Computed values

| crystal | case | theory | remark | result |
|---|---|---|---|---|
| ligand redistribution TiF₄(g) + SiH₂I₂(g) → TiF₃I(g) + SiH₂FI(g) | - | r²SCAN-D4//ωB97X-D3(BJ) | not checked against measurements | heat of reaction ΔH at 298 K -15.6 kJ/mol |
| CHCHCHCCH adsorbed on the Hf/N termination of HfN(100) | - | optB88-vdW//rev-vdW-DF2 | the same calculation in rev-vdW-DF2 missed its lab check; the program warned about an electronic state | ΔE_form (ref. CH₄(g) and H₂(g)) 5.58 eV |
| Nb(110) + 0.8 Cl nm⁻² (terrace) | etch step *NbOCl + *Cl → NbOCl2(g) (the Nb is an adatom, and takes Cl from the terrace), 1.23 nm² cell | r²SCAN+rVV10 | the open-shell product is less sure | zero-point energy correction to the reaction energy, products separated -0.03 eV |
| isolated neutral O–Sn atom pair | lowest electronic state found, classical scattering by the repulsive part of the potential, by centre-of-mass energy | scalar-relativistic PBE0 | not checked against measurements | transport cross section at 100 eV 3.07 Å²; transport cross section at 300 eV 1.80 Å²; transport cross section at 1000 eV 0.889 Å²; transport cross section at 3000 eV 0.404 Å² |
| OH-terminated amorphous Al₂O₃ (7.2 OH nm⁻²) | reaction HfCp2Cl2 → Hf(C5H5)2Cl* + Cl* (HfCp2Cl2 = dichlorobis(cyclopentadienyl)hafnium), 1.11 nm² cell | r²SCAN+rVV10 | one patch of a glass that a learned potential made; the slab has a lower form | QTAIM charge of the reacting Al atom at the transition state 2.58 e; QTAIM charge of the reacting O atom at the transition state -1.41 e; QTAIM charge of the reacting Hf atom at the transition state 2.32 e; QTAIM charge of the reacting Cl atom at the transition state -0.75 e |
| ReO + H channel of gas-phase Re(O)H dissociation | - | ωB97M-V//ωB97X-D3(BJ) | not checked against measurements; a ground state's spin is unsure; lacks the spin-orbit correction | bond dissociation energy at 0 K 3.09 eV |
| bare W(110) versus amorphous HfO2 with 6.7 OH per nm² | initial uptake of tetrakis(dimethylamido)hafnium after the inhibitor 1,3-dimethylimidazol-2-ylidene (100 Pa; a full layer wherever it stays), precursor at 10 Pa | transition-state theory on optB88-vdW//r²SCAN+rVV10 (no better than guessing on published processes) | r2SCAN+rVV10 missed its lab check on sticking probabilities; first steps on ideal surfaces, not a film's selectivity; one patch of a glass that a learned potential made; this approach missed its lab check on selectivity; uptake on W(110) is rough | decadic logarithm of the uptake rate ratio r(W(110))/r(HfO₂) at 150 °C -18.8; decadic logarithm of the uptake rate ratio r(W(110))/r(HfO₂) at 250 °C -17.3; decadic logarithm of the uptake rate ratio r(W(110))/r(HfO₂) at 350 °C -16.2 |
| NH₂/OH/NH-terminated a-Si₂N₂O (1.7, 3.4 and 3.4 groups/nm², respectively) | etch step (*NH)2(*O)Si(OH) + HF(g) → (*NH)2SiF(OH) + *OH (HF breaking the Si-O back bond, with a neighbouring group of the surface as the proton's relay), at the Si that starts bonded to O at 1.62, O at 1.66, N at 1.70 and N at 1.73 Å, whose 1.66 Å bond breaks, 1.18 nm² cell | r²SCAN+rVV10 | its edge-sharing tetrahedra may be unusually reactive; one patch of a glass that a learned potential made; one site of one small amorphous model; the surface is metastable, as it has a lower form | Si–F distance of the newly created bond at the product geometry 1.60 angstrom; N–H distance of the newly created bond at the product geometry 1.02 angstrom; O–H distance of the newly created bond at the product geometry 0.97 angstrom |
| SiMe2(NMe2)2 adsorbed on amorphous Si3N4 with 4.3 NH2 and 4.3 NH per nm² | coverage 0.86 per nm², intact | r²SCAN+rVV10 | one small patch, and a learned potential made the glass; the surface is metastable, as it has a lower form | slab deformation energy 0.07 eV; E_def(adsorbate) 0.14 eV; adsorbate-slab interaction energy, excluding deformation energies -0.95 eV; nonlocal correlation contribution to the adsorption energy (dispersion) -0.52 eV |
| OH-terminated disordered RuO₂ layer on Ru(0001) at 3.8 OH/nm², modelling native ruthenium oxide | reaction HfCl4 → HfCl3* + Cl* at a full inhibitor layer of bis(dimethylamino)dimethylsilane (bound by SiMe2(NMe2)2 + H* → SiC4H12N* + C2H7N; 1.9 per nm²), 1.57 nm² cell, gas at 10 Pa | transition-state theory on optB88-vdW//r²SCAN+rVV10 | not checked against measurements; its electronic state is in doubt; one patch of a glass that a learned potential made; the product can fall back, so it assumes a further step that takes 1 s; with estimated vibrations | log10 of the net rate per site in s⁻¹ at 150 °C, ignoring competing reactions 3.6; log10 of the net rate per site in s⁻¹ at 250 °C, ignoring competing reactions 0.2; log10 of the net rate per site in s⁻¹ at 350 °C, ignoring competing reactions -2.2 |
| elementary step CCO* + * → C2* + O* on Mo(110) | - | harmonic transition-state theory on rev-vdW-DF2 | this method missed its lab check on barriers | log10 k_fwd (s⁻¹) at 200 °C 7.4; log10 k_fwd (s⁻¹) at 300 °C 8.3; log10 k_fwd (s⁻¹) at 400 °C 9.0; log10 of the backward rate constant in site⁻¹ s⁻¹ at 300 °C and unit coverages -10.2 |
| anatase TiO2 with 1 Sr for Ti and 2 Ta for Ti in 8 formula units | lowest arrangement found, stress-free | r²SCAN+rVV10 | this method missed its lab check; these methods wrongly put other TiO2 phases below rutile | total energy with respect to the rutile phase -89.3 meV per formula unit |